First-principles data

formula; symmetry; theory; result
Ca3GaP3 (calcium gallium phosphide); Pnma; r2SCAN + spin-orbit coupling; "valence-band spin-splitting energy 0.00 meV; VB spin-splitting coefficient α 0.00 eV Å; energy separation of the spin-split conduction bands 0.00 meV; spin-splitting coefficient αCB 0.00 eV Å"
Li3BiMnO6; C2; r2SCAN+U shifted to the HSE06 gap; "lowest photon energy with direct absorption coefficient α_dir ≥ 1 μm⁻¹ 3.74 eV; theoretical onset–gap separation (E_onset − E_gap) 0.15 eV; lowest photon energy with direct absorption coefficient α_dir ≥ 10 μm⁻¹ 3.93 eV; absorption coefficient at 589 nm from direct transitions 0.00 per μm; ideal PCE at 0.5 μm absorber thickness (direct transitions only) 0.5 %"